Calculated properties

When the (11-20) surface of TiTaAlN (P-6m2) (4.5 Å film) is calculated with DFT-HSE06, the DOS within ~0.2 eV of E_F is 0.395 states/eV per atom.
We ran DFT-HSE06 on the neutral oxygen vacancy (VO) (site 4 of 4) in TiHf2NbO8 (#1) (simulation box of 36 atoms) and found that its DOS within ~0.4 eV of E_F is 0.060 states/eV per atom, its spin polarization around the Fermi energy is 74.78 %, its total spin moment per cell is 3 μ_B and its largest on-site spin moment is 0.679 μ_B.